When the intermediate in the aqueous cleavage of the In-O bond of In(OH)2(H2O)-OIn(OH)2(H2O) (a cluster model of In2O3) by H2O2 (keeping its O-O bond) (3 further explicit waters, etchant at 1 mol/L, a path on which the metal first binds the new group; at this point: with the bond whole and a new group other than water on the metal) is calculated with ωB97M-V/SMD//B3LYP-D4, the In-O WBO (bond to leaving group) is 0.35, the charge of the central In in Knizia's intrinsic atomic orbital scheme is 1.55 e and the IAO atomic charge on the departing O atom is -0.90 e.